Simulation summary

Calculations on an inhibitor layer of trimethoxy(phenyl)silane (bound by SiPh(OMe)3 + H* → SiC8H11O2* + CH4O) on methylated a-SiO2 (SiOCH model) with 2.8 Si-CH3 and 1.4 OH per nm² (1.45 nm² supercell) with r2SCAN+rVV10 (remark: this method missed its lab check on layers' densities and losses; another form might fill its gaps; one patch of a glass that a learned potential made; the slab may have a lower form; this layer may not form) yield a reaction energy per added molecule (from 0 to 0.7 per nm²) of -0.73 eV and a reaction energy per added molecule (from 0.7 to 1.4 per nm²) of 0.48 eV.